At the r2SCAN+U level, Ra$_2$Cu$_2$Cm$_2$Ti$_2$O$_{11}$ (P4/mmm) shows a total magnetic moment of 0.00 μB per formula unit.
According to r2SCAN, CmAsS (P2$_1$/m) has a total magnetic moment of 0.00 μB per formula unit.